Simulation summary

Task: estimate the LDA result for trigonal Sc3AgIn2 in #164 (remark: doubtful: it includes the strain energy of another functional's geometry).
Answer: formation energy per atom -0.45 eV/atom

Q: What does vdW-DF2 give for a (010)-oriented orthorhombic Cd2HgS3 surface in #36 (10.8-Å-thick slab)?
A: The E_vac − E_CBM is 4.76 eV.

Q: What does r2SCAN+rVV10 give for a (010)-oriented orthorhombic Ca3Al2Si2 surface in #71 (11.1-Å-thick slab)?
A: The average DOS within approximately ±0.2 eV of the Fermi level is 0.384 states/eV per atom.

Task: estimate the LDA result for tetragonal PdAu9Ag2 in #123.
Answer: average DOS within approximately ±0.4 eV of the Fermi level 0.291 states/eV per atom